We ran GGA-PBE on the point defect Ga$_{\mathrm{Ta}}^{0}$ in rhombohedral TaGaC$_{2}$ (space group R3m) (28 atoms per supercell) and found that its average outward displacement of the defect's nearest neighbors is 0.034 Å and its maximum host-atom displacement is 0.070 Å. We ran GGA-PBE on a neutral Se vacancy (4-fold site) in a sheet of SrHfSe6 (32-atom cell) (remark: doubtful) and found that its electronic density of states near the Fermi level (within about 0.4 eV) is 0.341 states/eV per atom. We ran r2SCAN+SOC on a (11-20)-oriented surface of wurtzite InP (10.4 Å thick) (remark: doubtful: it includes the strain energy of another functional's geometry) and found that its surface energy σ is 0.7 J m-2. In the lab, InP (F-43m) shows a surface energy of 0.86 J/m² (single crystal, (110) face, indentation bend fracture). We ran GGA-PBE on a neutral Te vacancy in Cs3TeF (space group Pm-3m) (35-atom cell) and found that its calculated largest energy gap near the Fermi level is 1.641 eV and its calculated occupied-unoccupied gap is 0.502 eV. When a (110)-oriented surface of chalcopyrite BeSiAs$_{2}$ (7.5 Å thick) is calculated with LAK, the E$_{vac}$ − E$_{VBM}$ is 5.5 eV. We ran MS2 on monoclinic TaPO$_{5}$ (space group C2/m) (remark: doubtful: it includes the strain energy of another functional's geometry) and found that its E$_{form}$ is -2.6 eV per atom. We ran PBE+D3 on the (010) surface of GeSiO4 (space group P21/c) (10.9 Å film) and found that its E$_{vac}$ − E$_{CBM}$ is 5.5 eV. We ran GGA-PBEsol on the point defect Zn$_{\mathrm{Zr}}^{0}$ in C15 Zn$_{2}$Zr (24-site supercell, μ_Zr at the Zr-rich limit) and found that its E$_{f}$ is 1.1 eV. When a two-dimensional (2D) nanosheet of orthorhombic CrCoS$_{2}$Br$_{2}$ (space group Pmm2) (1-layer slab) is calculated with DFT-LDA (remark: doubtful), the electronic density of states near the Fermi level (within about 0.2 eV) is 0.279 states/eV per atom and the spin polarisation near the Fermi level is 19.54 %. We ran DFT-LDA on a (110)-oriented surface of tetragonal TiZrN$_{2}$ (space group P4/mmm) (8.8 Å thick) and found that its electronic density of states near the Fermi level (within about 0.2 eV) is 0.432 states/eV per atom. When orthorhombic WVSi$_{4}$ (space group Cmmm) is calculated with PET-OMat-S (machine-learned potential), the E$_{form}$ is -0.4 eV per atom. When monoclinic Zn$_{2}$HgCdSeS$_{3}$ (space group Pm) is calculated with GGA-PBEsol, the E$_{form}$ is -0.6 eV per atom. We ran vdW-DF-cx on a (110)-oriented surface of orthorhombic Ni$_{2}$GeSi (space group Pmm2) (9.1 Å thick) (remark: doubtful: it includes the strain energy of another functional's geometry) and found that its surface energy σ is 1.2 J m-2. When a (010)-oriented surface of orthorhombic CdMg$_{2}$O$_{3}$ (space group Immm) (6.7 Å thick) is calculated with revPBE, the E$_{vac}$ − E$_{CBM}$ is 2.9 eV. We ran GGA-PBEsol on the point defect W$_{\mathrm{Mo}}$ in orthorhombic Ru$_{7}$Mo (space group Cmm2) (substituted fraction x = 1/4) and found that its energy of substitution is 0.0 eV. We ran GGA-PBE on monoclinic Ge$_{4}$BiSb$_{3}$Te$_{10}$ (space group Pm) and found that its mixing energy relative to Ge$_{2}$Sb$_{2}$Te$_{5}$ and Ge$_{2}$Bi$_{2}$Te$_{5}$ in the Cm structure is 1.436 meV/atom.